DFT results

[PBEsol] 3C-silicon carbide, Zn_C center, q = +4, off-site relaxation to a geometry resembling Zn_i + neighboring vacancy (remark: from a small supercell, whose images affect the defect strongly): d(Zn–C) for the 3 closest C neighboring Zn or its starting site = 2.14 angstrom, spring constant for stretching between zinc and each of the 3 closest carbon atoms adjacent to it or to its initial position = 3.8 eV/Å², d(Zn–Si) for the 3 closest Si neighboring Zn or its starting site = 2.27 angstrom, spring constant for stretching between zinc and each of the 3 closest silicon atoms adjacent to it or to its initial position = 8.2 eV/Å², d(Zn–Si) for the 4th closest Si atom among the neighbours of Zn and of its initial site = 3.39 angstrom, stretching constant k(Zn–Si) for the 4th nearest Si among atoms neighboring Zn or its starting site = -0.1 eV/Å²